Crystal, System, Theory, Remark, "Log10 of the reaction probability per collision from the gas (300 °C, if the layer doesn't block it)"
decomposition of surface-bound (CH3)2NNH2 to surface-bound CH3N(CH2)NH2 and H on Mo(110) with 10.7 coadsorbed CO per nm², surface cell area 1.12 nm², harmonic transition-state theory on r²SCAN+rVV10//rev-vdW-DF2, "the same calculation in rev-vdW-DF2 missed its lab check on clean surfaces' barriers; the barrier may be too high, as the path starts above the reactants' lowest state; any barrier to entering the layer is left out; may be too fast, as any rise to the separated fragments isn't counted; further bonds break past the saddle", -2.8